Compound, Symmetry, Case, Functional, Remark, Result
YPt2, Fd-3m, r2SCAN structure, HSE06, -, ρ₀λ product (constant mean free path approximation) 17.0 ×10⁻¹⁶ Ω m²
"ZrO2:(Ca,Ta) in the polar Pca2₁ phase, on 3.12% and 6.25% of cation sites respectively", -, "at zero stress, one Zr29Ta2CaO64 SQS realization, spatially uniform switching, roles of polar and spacer layers exchanged", r²SCAN+rVV10, the band's highest image may be no saddle; another path to the same state is lower, volume per cation at the transition state 36.61 Å^3; calculated bandgap energy (at the transition state) 4.67 eV
α-cristobalite SiO2(101) with single silanols (one OH per surface Si) at 4.9 per nm², -, "reaction O-TaCl4* + NH3 → O-TaCl3(NH2)* + HCl (co-reactant's ligand exchange; following O-H* + TaCl5 → O-TaCl4* + HCl; the grafted Ta is bonded to one O and one OH of the surface), in-plane supercell area 1.63 nm²", ωB97M-V//r²SCAN+rVV10, not checked against measurements, "binding energy before reaction (negative if bound) -1.48 eV; overall reaction energy, from separated reactants to separated products 0.42 eV; energy of reaction from isolated reactants to isolated products, at the best site identified 0.29 eV; reaction energy ΔE, separated reactants → adsorbed products (before desorption) 0.11 eV; product desorption energy 0.31 eV"
Si(111) covered by 1 ML H (one per top Si atom), -, "etch step (*Si)SiH(OH)2 + H2O(g) → *SiH + SiH(OH)3(g) (H2O breaking the last Si-Si back bond), 1.15 nm² slab cell", ωB97M-V//r²SCAN+rVV10 with a CCSD(T) cluster correction, r2SCAN+rVV10 missed its lab check on barriers, activation barrier relative to the adsorbed state 1.43 eV; energy of the TS referenced to the separated reactants 1.05 eV; reverse activation energy from the adsorbed products 2.19 eV
In–N bond cleavage by aqueous HF in [In(OH)3–NH2]⁻ (a cluster model of InN in alkaline solution), -, "3 extra explicit H2O, [etchant] = 1 M, incoming ligand coordinates to the metal first", ωB97M-V/C-PCM//B3LYP-D4, "this method missed its lab check; the change with temperature is unreliable; the metal has fewer neighbors than in many solids, so may react far more easily than its film; the metal may hold too few waters; ωB97M-V's barriers on metals are below measured ones", log10 of the pseudo-first-order Eyring rate constant per bond in s⁻¹ at 80 °C and 1 mol/L etchant 6.9
"Hf0.5Zr0.5O2:(Al,Nb) in the polar Pca2₁ phase, on 12.5% and 12.5% of cation sites respectively", -, "no applied stress, random alloy modelled by one Hf12Zr12Al4Nb4O64 SQS, single-domain, axis convention: 1 the longest axis, 3 parallel to P on the fluorite-referenced branch", GGA-PBEsol, not checked against measurements, stiffness tensor element c11 226 GPa; stiffness tensor element c22 344 GPa; stiffness tensor element c33 331 GPa; stiffness tensor element c23 107 GPa; stiffness tensor element c13 45 GPa; stiffness tensor element c12 83 GPa
"hydroxylated monoclinic HfO2(001), with 7.6 bridging OH per nm²", -, "reaction O-H* + AlMe2(OiPr) → O-AlMe(OiPr)* + CH4 (first ligand exchange), A_cell = 1.06 nm²", r²SCAN+rVV10, -, "ΔZPE‡ relative to the adsorbed pre-reaction complex -0.09 eV; ΔE_ZPE of the TS, referenced to infinitely separated reactants -0.04 eV; zero-point correction to the adsorption energy of the unreacted molecule 0.05 eV; ZPE correction to the reaction energy from separated reactants to separated products 0.03 eV"
the aqueous cleavage of the Si-O bond of Si(OPO(OH)2)(OSiH3)2-OSiH3 (a cluster model of SiO2) by HF, -, "3 further explicit waters, etchant at 1 mol/L, associative path", PBE0-D3(BJ)/SMD//B3LYP-D4, this method missed its lab check, "ΔG_RC relative to isolated reactants (T = 25 °C) -11.4 kJ/mol; Gibbs free energy difference ΔG at 25 °C of transition state 1 (Si-F formation accompanied by H transfer) with respect to the sum of the isolated reactants 31.3 kJ/mol; Gibbs free energy at 25 °C of adduct intermediate Int1 referenced to the infinitely separated reactants 6.1 kJ/mol; relative Gibbs energy of TS2 (hydrogen transfer, 25 °C, separated reactants as zero) 18.1 kJ/mol; Gibbs energy ΔG of the 2nd intermediate (addition complex) relative to the infinitely separated reactants at 25 °C 19.8 kJ/mol; G(TS3, Si-O breaking) − ΣG(isolated reactants) at 25 °C 25.3 kJ/mol"